Calculated properties

[r2SCAN+rVV10 with HSE06 band edges] zinc indium selenide (100)/K2MgH4(001) stack: barrier height for holes going from ZnIn2Se4 to K2MgH4 = -1.68 eV, barrier height for electrons going from K2MgH4 to ZnIn2Se4 = -4.47 eV
[r2SCAN+rVV10] vanadium(110)/lanthanum scandate (001) (orthorhombic perovskite type) interface: interfacial spacing d = 1.31 Å
[HSE06 with r2SCAN's spin-orbit shift] SiH on Bi2Te3: calculated band gap E_g of SiH = 2.91 eV
[r2SCAN+rVV10] rhodium trifluoride (0001) with a rhombohedral gallium oxide (0001) overlayer, fit 2: separation work = 3.13 J m⁻², minimum atom–atom distance between film and substrate = 1.91 Å, dipole potential step across the interface = -1.07 eV
[r2SCAN+rVV10] SrGa4O7(100) with a magnesium fluoride (101) overlayer: separation work = 1.53 J m⁻², minimum atom–atom distance between film and substrate = 1.88 Å, dipole potential step across the interface = -0.810 eV
[r2SCAN+rVV10] magnesium oxide (100) with a titanium(III) oxide (11-20) overlayer (remark: this method failed a lab check: work of separation): separation work = 1.07 J m⁻²
[r2SCAN with HSE06's edges] Be2Ni4Zn (space group I4mm), partner: GaN(10-10): n-type Schottky barrier height on GaN(10−10) (r2SCAN with HSE06 band edges) = 1.59 eV, hole injection barrier E_F − E_VBM at the junction with GaN(10−10) (r2SCAN, HSE06-corrected band edges) = 1.60 eV
[r2SCAN+rVV10 with HSE06 band edges] ceria(111)/calcium orthostannate (010) stack: barrier height for holes going from CeO2 to Ca2SnO4 = -0.258 eV, barrier height for electrons going from Ca2SnO4 to CeO2 = -1.26 eV
[r2SCAN+rVV10 with HSE06 band edges] KTbS2(10-11)/antimony telluride (0001) stack (remark: 4f levels left out): barrier height for holes going from KTbS2 to Sb2Te3 = -0.829 eV, barrier height for electrons going from Sb2Te3 to KTbS2 = 2.10 eV
[r2SCAN meta-GGA] LuNb2O8Rb3 (space group P-3m1), (01-11) face: surface energy = 0.49 J m⁻²
[r2SCAN+rVV10 with HSE06 band edges] niobium gallium carbide (0001) on top of rhombohedral alumina(0001) (remark: this method failed a lab check: a barrier's change between two metals on one substrate): E_c − E_F at the interface = 3.74 eV, E_F − E_v at the interface = 4.45 eV
[r2SCAN+rVV10] InGaSb2(100) [zincblende (110)] with a sodium iodide (110) overlayer, fit 2: separation work = 0.545 J m⁻², minimum atom–atom distance between film and substrate = 3.06 Å, dipole potential step across the interface = -0.638 eV